r2SCAN meta-GGA gives Ge (space group Fd-3m) (in tension along [100], other stresses relaxed) a lateral strain ε_lat normal to the plane containing the load axis and [010] at 15% longitudinal tensile strain of -2.5 %, a lateral strain ε_lat normal to the plane containing the load axis and [010] at 17.5% longitudinal tensile strain of -2.8 %, a lateral strain ε_lat normal to the plane containing the load axis and [010] at 20% longitudinal tensile strain of -3.2 %, a lateral strain ε_lat normal to the plane containing the load axis and [010] at 22.5% longitudinal tensile strain of -3.5 %, a lateral strain ε_lat normal to the plane containing the load axis and [010] at 25% longitudinal tensile strain of -3.9 % and a lateral strain ε_lat normal to the plane containing the load axis and [010] at 27.5% longitudinal tensile strain of -4.4 %.
HISS predicts that a regular Si-Si bond with added H and OH near the interface of nitrided SiO2 on Si(001) (1.2 Å into the Si from interface 1) (remark: one site in one model; a metastable level in HSE06; a lower structure may be missing; includes a wider rearrangement of the stack; the same calculation in HSE06 missed its lab check) has a +2/+1 trap level above the silicon valence band edge of 1.32 eV.
HSE06 hybrid DFT gives interstitial Ru (Ru_i) in zincblende BAs (remark: a lower state may be missing; this method missed its lab check on levels) a full width at half maximum of the emission band at 300 K for electron capture at charge +1 of 0.30 eV.
r²SCAN on r²SCAN+rVV10 geometries predicts that the reaction Si-O + HF → Si-F + H-O of one molecule with one Si-O bond in amorphous SiO2 (at one 1.62 Å bond picked as typical, with the attacked Si bonded to 4 O, and the leaving O to 2 Si at an angle of 128° to the bond) (remark: barely checked against measurements; a learned potential made the glass; probably about 0.2 eV too low, to judge by coupled cluster on molecules) has an E(TS) − E(free molecule) − E(empty glass) of 1.03 eV and an E_act with respect to the molecule's most favorable state next to the bond of 1.26 eV.